Computed values

The reaction [C11H19O2]* + HfCp(NMe2)3 → NMe2* + [C11H19O2]Hf(C5H5)(NMe2)2* (HfCp(NMe2)3 = (cyclopentadienyl)tris(dimethylamido)hafnium) at a full inhibitor layer of 2,2,6,6-tetramethyl-3,5-heptanedione (enol) (bound by Hthd + OH* → C11H19O2* + H2O; 1.7 per nm²), less one molecule per cell, on amorphous HfO2 with 6.7 OH per nm² (1.19 nm² cell, gas at 10 Pa) was studied in transition-state theory on HSE06-D3(BJ)//r²SCAN+rVV10 (remark: not checked against measurements; a product has no bond to the surface, and might desorb; from a constrained structure, not a true saddle; one patch of a glass that a learned potential made; with estimated vibrations), where its log10 of the net rate per site in s⁻¹ at 150 °C, for this reaction in the absence of competing ones equals -22.6, its log10 of the net rate per site in s⁻¹ at 250 °C, for this reaction in the absence of competing ones equals -19.0 and its log10 of the net rate per site in s⁻¹ at 350 °C, for this reaction in the absence of competing ones equals -16.6. The reaction Si-N + H2 → Si-H + H-N of one molecule with one Si-N bond in Si3N4 with an amorphous structure (at one 1.66 Å bond picked for a low transition state and for a low product, with the attacked Si bonded to 4 N, and the leaving N to 2 Si at an angle of 113° to the bond) was studied in r²SCAN+rVV10 (remark: this method missed its lab check on reaction energies; a learned potential made the glass; the attacked bond doesn't fully break), where its ΔG_r (T = 25 °C, p_i = 1 bar for every gas) equals 0.19 eV, its ΔG_r (T = 400 °C, p_i = 1 bar for every gas) equals 0.68 eV and its ΔG_r (T = 900 °C, p_i = 1 bar for every gas) equals 1.34 eV. Within HSE06 ΔSCF on r²SCAN geometries, an O atom (neighbours Ga at 1.86 Å (which has 3 O), In at 2.13 Å (5 O), In at 2.21 Å (5 O); 1.88 Å from the defect) at an O vacancy holding one H (charge -1; as H on metal; the missing O was bonded to 3 In and 1 Ga; nearest metals Ga at 1.3 Å, In at 1.7 Å, In at 2.6 Å, In at 2.6 Å and In at 3.7 Å) in amorphous ternary oxide containing indium and gallium in a mole ratio of 3 to 1 (remark: not checked against measurements; a learned potential made the glass; metals trap two of the electrons, and in HSE06 such forms are almost never as stable as charge +1; without the cell's charged background, about 0.2 eV higher per unit of positive charge) is found to have an O 1s core-level shift (CLS) from the mean O binding energy in the pristine film of -0.62 eV. the vapor-phase elimination of atomic H from MoHF2 to give MoF2 was studied in ωB97M-V//ωB97X-D3(BJ) (remark: not checked against measurements), where its 0 K bond dissociation energy equals 2.71 eV.